Computed values

Crystal & System & Functional & Remark & Result \\
\hline
reaction Ru(CH2CHCHCH2)(PhEt)* + O* → Ru(cyclo[C(CHCH3)CHCHCHCHCH])(CH2CHCHCH2)* + OH* on Ru(0001) & PhEt: ethylbenzene & r2SCAN+rVV10//rev-vdW-DF2 & this method puts whole depositions too far uphill & reaction energy (each species adsorbed separately) -0.61 eV \\
reaction Mo(CH2CHCH2)Cp(CO)2* + O* → Mo(cyclo[CCHCHCHCH])(CH2CHCH2)(CO)2* + OH* on Mo(110) & - & optB88-vdW//rev-vdW-DF2 & this method puts whole depositions too far uphill & reaction energy (each species adsorbed separately) 0.42 eV \\
methylated amorphous SiO2 (a model of SiOCH), with 2.8 Si-CH3 and 1.4 OH per nm² & reaction O-H* + TiBr4 → O-TiBr3* + HBr, 1.45 nm² cell & r2SCAN+rVV10 & not checked against measurements; one patch of a glass that a learned potential made; the slab may have a lower form & reaction energy (from the separated reactants to the adsorbed products) -0.50 eV; reaction energy (from the separated reactants to the separated products) -0.19 eV; reaction energy (from the separated reactants to the separated products, with the surface annealed) -0.29 eV; desorption energy of the gaseous product 0.31 eV \\
TiN(100) clean surface & reaction RuCp2 → Ru(C5H5)* + C5H5* (dissociative adsorption), A = 1.16 nm² per surface cell & rev-vdW-DF2//r2SCAN+rVV10 & not checked against measurements & reaction energy (from the separated reactants to the product) 0.07 eV; reaction energy (from the separated reactants to the product, at the best site found) -1.49 eV \\
CFC(O)CCO* → CFCO* + CCO* on Cu(111) & - & rev-vdW-DF2 & not checked against measurements & reaction energy (each species adsorbed separately) 0.15 eV \\
the reaction Ir(MeCp)* → Ir* + (MeCp)* on Ir(111) & - & RPBE//rev-vdW-DF2 & this method puts whole depositions too far uphill & reaction energy (each species adsorbed separately) 1.44 eV \\
the reaction Rh(acac)* + H* → Rh* + Hacac* on Rh(111) & Hacac: acetylacetone (enol), acac: acetylacetonate & optB88-vdW//rev-vdW-DF2 & this method puts whole depositions too far uphill & reaction energy (each species adsorbed separately) 0.34 eV \\
F-terminated Si(100)-(2×1) (one F per dimer atom) & etch step (*Si)2(*SiF)Si• + FNO(g) → (*Si)2(*SiF)SiF + NO(g) (the dangling bond taking F from FNO), simulation cell of 1.18 nm² & HSE06-D3(BJ)//r2SCAN+rVV10 with a ωB97M-V cluster correction & not checked against measurements; other bonds change too & reaction energy (from the separated reactants to the separated products) -3.15 eV; reaction energy (from the separated reactants to the adsorbed products, before desorption) -4.09 eV; desorption energy of the gaseous product 0.94 eV \\
amorphous HfO$_{2}$ surface with an OH density of 6.7 nm⁻² & reaction O-H* + HfCp(NMe2)3 → O-Hf(C5H5)(NMe2)2* + HNMe2 (HfCp(NMe2)3 = (cyclopentadienyl)tris(dimethylamido)hafnium) at a full inhibitor layer of methanethiol (bound by MeSH + OH* → CH3S* + H2O; 3.3 per nm²), A = 1.19 nm² per cell & r2SCAN+rVV10 & not checked against measurements; one patch of a glass that a learned potential made & reaction energy (from the separated reactants to the separated products) -0.52 eV \\